Computed values

Q: What does DFT-r2SCAN give for heavily doped SiGe (F-43m) with 1.56% substitution of Si by Ga ([Ga] = 3.7×10²⁰ cm⁻³) (ordered alloy, periodically repeated neutral dopants, lattice constants fixed at the undoped r2SCAN values, no SOC) (remark: not checked against measurements)?
A: The E$_{VBM}$ − E$_{F}$ is 0.187 eV and the CBM position above E$_{F}$ is 0.920 eV.